formula & space group & theory & remark & energy relative to the P3121 phase [meV atom⁻¹] \\
\hline
fluorite-type SiO₂ & Fm-3m & rSCAN & doubtful: it includes the strain energy of another functional's geometry & 1292 \\